First-principles data

According to r2SCAN, hydrogen interstitial (H_i) in amorphous In-Ga oxide with In:Ga = 1:2 (-1 charge state, Ga–OH–In hydroxyl, d(Ga–O) = 1.93 Å, d(In–O) = 2.28 Å, d(H···O) = 1.67 Å to the next O) (remark: a learned potential made the glass; this method's wavenumbers just missed their lab check) has a harmonic O-H stretching frequency of 2991 cm-1, an O–H bond distance of 1.003 Å and a Bader charge of the hydrogen atom of 0.62 e.
According to r2SCAN, hydrogen interstitial (H_i) in a-In-Ga-Zn-O with In:Ga:Zn = 1:4:1 (-1 charge state, OH with O bonded to Ga×2 (1.86/1.96 Å), d(H···O) = 1.72 Å to the next O) (remark: a learned potential made the glass; this method's wavenumbers just missed their lab check) has a harmonic O-H stretching frequency of 3213 cm-1, an O–H bond distance of 0.989 Å and a Bader charge of the hydrogen atom of 0.62 e.
According to r2SCAN, H_i in a-Ga2O3 (+1 charge state, OH with O bonded to Ga×2 (1.85/2.16 Å), d(H···O) = 2.06 Å to the next O) (remark: a learned potential made the glass; this method's wavenumbers just missed their lab check) has a harmonic O-H stretching frequency of 3714 cm-1, an O–H bond distance of 0.967 Å and a Bader charge of the hydrogen atom of 0.61 e.
At the r2SCAN level, H at an interstitial site in low-density amorphous InGaZnO4, ρ = 4.75 g cm⁻³ (defect charge -1, OH group bound through O to Ga, Zn and In at 1.90, 2.07 and 2.52 Å, respectively, next-nearest O at 2.28 Å from H) (remark: a learned potential made the glass; this method's wavenumbers just missed their lab check) shows a harmonic O-H stretching frequency of 3628 cm-1, an O–H bond distance of 0.972 Å and a Bader charge of the hydrogen atom of 0.61 e.
According to r2SCAN, hydrogen interstitial (H_i) in a-In-Ga-Zn-O with In:Ga:Zn = 10:1:1 (q = -1, O–H group with O–Zn = 1.97 Å, O–In = 2.28, 2.45 Å, H···O = 1.85 Å to the next O) (remark: a learned potential made the glass; this method's wavenumbers just missed their lab check) has a harmonic O-H stretching frequency of 3210 cm-1, an O–H bond distance of 0.992 Å and a Bader charge of the hydrogen atom of 0.60 e.
According to r2SCAN, hydrogen interstitial (H_i) in amorphous In-Sn oxide with In:Sn = 9:1 (charge +1, H bonded to an O whose In neighbours lie at 2.23, 2.27, 2.39 Å, next O at 1.77 Å from the H) (remark: a learned potential made the glass; this method's wavenumbers just missed their lab check) has a harmonic O-H stretching frequency of 3212 cm-1, an O–H bond distance of 0.991 Å and a Bader charge of the hydrogen atom of 0.62 e.
According to r2SCAN, hydrogen interstitial (H_i) in amorphous Ga-Zn oxide with Ga:Zn = 1:1 (+1 charge state, Ga–OH–Zn hydroxyl, d(Ga–O) = 1.88 Å, d(Zn–O) = 2.12 Å, d(H···O) = 2.42 Å to the next O) (remark: a learned potential made the glass; this method's wavenumbers just missed their lab check) has a harmonic O-H stretching frequency of 3684 cm-1, an O–H bond distance of 0.970 Å and a Bader charge of the hydrogen atom of 0.61 e.
According to r2SCAN, hydrogen interstitial (H_i) in amorphous In-Ga oxide with In:Ga = 3:1 (charge +1, H bonded to an O whose In neighbours lie at 2.13, 2.27, 2.30 Å, next O at 1.68 Å from the H) (remark: a learned potential made the glass; this method's wavenumbers just missed their lab check) has a harmonic O-H stretching frequency of 2996 cm-1, an O–H bond distance of 1.003 Å and a Bader charge of the hydrogen atom of 0.63 e.
At the r2SCAN level, hydrogen interstitial (H_i) in amorphous In-Zn oxide with In:Zn = 2:1 (+1 charge state, Zn–OH–In hydroxyl, d(Zn–O) = 2.05 Å, d(In–O) = 2.20 Å, d(H···O) = 2.12 Å to the next O) (remark: a learned potential made the glass; this method's wavenumbers just missed their lab check) shows a harmonic O-H stretching frequency of 3656 cm-1, an O–H bond distance of 0.969 Å and a Bader charge of the hydrogen atom of 0.54 e.
According to r2SCAN, hydrogen interstitial (H_i) in a-In-Ga-Zn-O with In:Ga:Zn = 2:2:1 (q = +1, O–H group with O–Zn = 2.04 Å, O–In = 2.23, 2.38 Å, H···O = 2.11 Å to the next O) (remark: a learned potential made the glass; this method's wavenumbers just missed their lab check) has a harmonic O-H stretching frequency of 3622 cm-1, an O–H bond distance of 0.970 Å and a Bader charge of the hydrogen atom of 0.58 e.
At the r2SCAN level, hydrogen interstitial (H_i) in amorphous In-Zn oxide with In:Zn = 1:2 (charge state q = +1, hydroxyl with r(O–Zn) = 1.99, 2.01 Å, r(O–In) = 2.21 Å and r(H···O) = 1.42 Å to the next O) (remark: a learned potential made the glass; this method's wavenumbers just missed their lab check) shows a harmonic O-H stretching frequency of 2497 cm-1, an O–H bond distance of 1.026 Å and a Bader charge of the hydrogen atom of 0.62 e.
At the r2SCAN level, hydrogen interstitial (H_i) in amorphous In-Ga oxide with In:Ga = 2:1 (q = -1, O–H group with O–Ga = 2.00 Å, O–In = 2.30, 2.50 Å, H···O = 2.38 Å to the next O) (remark: a learned potential made the glass; this method's wavenumbers just missed their lab check) shows a harmonic O-H stretching frequency of 3663 cm-1, an O–H bond distance of 0.970 Å and a Bader charge of the hydrogen atom of 0.56 e.
At the r2SCAN level, hydrogen interstitial (H_i) in a-In-Ga-Zn-O with In:Ga:Zn = 3:2:1 (charge +1, as a hydroxyl whose O is bonded to In at 2.26 Å, In at 2.28 Å, In at 2.39 Å, In at 2.54 Å, with the next O 1.98 Å from H) (remark: a learned potential made the glass; this method's wavenumbers just missed their lab check) shows a harmonic O-H stretching frequency of 3461 cm-1, an O–H bond distance of 0.981 Å and a Bader charge of the hydrogen atom of 0.60 e.
At the r2SCAN level, hydrogen interstitial (H_i) in a-In-Ga-Zn-O with In:Ga:Zn = 3:1:1 (-1 charge state, OH with O bonded to In×2 (2.25/2.37 Å), d(H···O) = 2.78 Å to the next O) (remark: a learned potential made the glass; this method's wavenumbers just missed their lab check) shows a harmonic O-H stretching frequency of 3704 cm-1, an O–H bond distance of 0.968 Å and a Bader charge of the hydrogen atom of 0.54 e.
According to r2SCAN, interstitial H in amorphous In-Ga-Zn oxide (In:Ga:Zn = 2:1:1) (charge -1, as a hydroxyl whose O is bonded to Ga at 2.03 Å, In at 2.30 Å, with the next O 1.97 Å from H) (remark: a learned potential made the glass; this method's wavenumbers just missed their lab check) has a harmonic O-H stretching frequency of 3469 cm-1, an O–H bond distance of 0.980 Å and a Bader charge of the hydrogen atom of 0.61 e.
At the r2SCAN level, hydrogen interstitial (H_i) in amorphous Sn-Zn oxide with Sn:Zn = 1:2 (-1 charge state, Sn–OH–Zn hydroxyl, d(Sn–O) = 2.01 Å, d(Zn–O) = 2.01 Å, d(H···O) = 1.75 Å to the next O) (remark: a learned potential made the glass; this method's wavenumbers just missed their lab check) shows a harmonic O-H stretching frequency of 3338 cm-1, an O–H bond distance of 0.984 Å and a Bader charge of the hydrogen atom of 0.63 e.
At the r2SCAN level, hydrogen interstitial (H_i) in a-In-Ga-Zn-O with In:Ga:Zn = 1:2:1 (charge -1, H bonded to an O whose Zn neighbours lie at 1.99, 2.02, 2.14 Å, next O at 2.55 Å from the H) (remark: a learned potential made the glass; this method's wavenumbers just missed their lab check) shows a harmonic O-H stretching frequency of 3744 cm-1, an O–H bond distance of 0.966 Å and a Bader charge of the hydrogen atom of 0.58 e.
At the r2SCAN level, hydrogen interstitial (H_i) in a-In-Ga-Zn-O with In:Ga:Zn = 1:1:2 (q = -1, O–H group with O–Zn = 1.98 Å, O–In = 2.24, 2.39 Å, H···O = 2.42 Å to the next O) (remark: a learned potential made the glass; this method's wavenumbers just missed their lab check) shows a harmonic O-H stretching frequency of 3697 cm-1, an O–H bond distance of 0.968 Å and a Bader charge of the hydrogen atom of 0.55 e.
According to r2SCAN, hydrogen interstitial (H_i) in amorphous In-Zn oxide with In:Zn = 1:1 (q = +1, O–H group with O–Zn = 2.13 Å, O–In = 2.24, 2.40 Å, H···O = 1.7 Å to the next O) (remark: a learned potential made the glass; this method's wavenumbers just missed their lab check) has a harmonic O-H stretching frequency of 3200 cm-1, an O–H bond distance of 0.990 Å and a Bader charge of the hydrogen atom of 0.59 e.
At the r2SCAN level, interstitial H in amorphous In-Ga-Zn oxide (In:Ga:Zn = 1:3:6) (charge -1, as a hydroxyl whose O is bonded to Zn at 2.01 Å, Ga at 2.06 Å, with the next O 2.14 Å from H) (remark: a learned potential made the glass; this method's wavenumbers just missed their lab check) shows a harmonic O-H stretching frequency of 3696 cm-1, an O–H bond distance of 0.967 Å and a Bader charge of the hydrogen atom of 0.56 e.
At the r2SCAN level, interstitial H in amorphous In-Ga-Zn oxide (In:Ga:Zn = 4:2:3) (charge -1, as a hydroxyl whose O is bonded to Zn at 1.98 Å, In at 2.23 Å, In at 2.38 Å, with the next O 2.15 Å from H) (remark: a learned potential made the glass; this method's wavenumbers just missed their lab check) shows a harmonic O-H stretching frequency of 3611 cm-1, an O–H bond distance of 0.973 Å and a Bader charge of the hydrogen atom of 0.57 e.
According to r2SCAN, hydrogen interstitial (H_i) in a-In-Ga-Zn-O with In:Ga:Zn = 1:1:4 (charge -1, H bonded to an O whose Zn neighbours lie at 2.03, 2.04, 2.14 Å, next O at 1.94 Å from the H) (remark: a learned potential made the glass; this method's wavenumbers just missed their lab check) has a harmonic O-H stretching frequency of 3368 cm-1, an O–H bond distance of 0.985 Å and a Bader charge of the hydrogen atom of 0.61 e.
At the r2SCAN level, hydrogen interstitial (H_i) in amorphous In-Zn oxide with In:Zn = 1:5 (charge +1, H bonded to an O whose Zn neighbours lie at 1.97, 2.03, 2.10 Å, next O at 2.08 Å from the H) (remark: a learned potential made the glass; this method's wavenumbers just missed their lab check) shows a harmonic O-H stretching frequency of 3620 cm-1, an O–H bond distance of 0.969 Å and a Bader charge of the hydrogen atom of 0.57 e.
According to r2SCAN, hydrogen interstitial (H_i) in amorphous In-Ga oxide with In:Ga = 1:5 (q = +1, hydroxyl, d(O–Ga) = 2.00, 2.26 Å, d(O–In) = 2.23 Å, d(H···O) = 1.86 Å to the next O) (remark: a learned potential made the glass; this method's wavenumbers just missed their lab check) has a harmonic O-H stretching frequency of 3413 cm-1, an O–H bond distance of 0.981 Å and a Bader charge of the hydrogen atom of 0.61 e.
At the r2SCAN level, interstitial H in amorphous In-Zn oxide (In:Zn = 5:1) (charge -1, as a hydroxyl whose O is bonded to Zn at 1.89 Å, In at 2.14 Å, with the next O 1.76 Å from H) (remark: a learned potential made the glass; this method's wavenumbers just missed their lab check) shows a harmonic O-H stretching frequency of 3300 cm-1, an O–H bond distance of 0.985 Å and a Bader charge of the hydrogen atom of 0.62 e.
At the r2SCAN level, hydrogen interstitial (H_i) in amorphous Ga-Zn oxide with Ga:Zn = 2:1 (q = -1, hydroxyl, d(O–Ga) = 2.00, 2.19 Å, d(O–Zn) = 2.01 Å, d(H···O) = 1.65 Å to the next O) (remark: a learned potential made the glass; this method's wavenumbers just missed their lab check) shows a harmonic O-H stretching frequency of 2883 cm-1, an O–H bond distance of 1.008 Å and a Bader charge of the hydrogen atom of 0.63 e.
At the r2SCAN level, hydrogen interstitial (H_i) in a-In-Ga-Zn-O with In:Ga:Zn = 5:1:6 (-1 charge state, Zn–OH–In hydroxyl, d(Zn–O) = 2.03 Å, d(In–O) = 2.16 Å, d(H···O) = 2.09 Å to the next O) (remark: a learned potential made the glass; this method's wavenumbers just missed their lab check) shows a harmonic O-H stretching frequency of 3660 cm-1, an O–H bond distance of 0.968 Å and a Bader charge of the hydrogen atom of 0.55 e.
At the r2SCAN level, hydrogen interstitial (H_i) in amorphous In-Ga oxide with In:Ga = 1:1 (+1 charge state, OH with O bonded to In×2 (2.18/2.19 Å), d(H···O) = 1.78 Å to the next O) (remark: a learned potential made the glass; this method's wavenumbers just missed their lab check) shows a harmonic O-H stretching frequency of 3425 cm-1, an O–H bond distance of 0.981 Å and a Bader charge of the hydrogen atom of 0.62 e.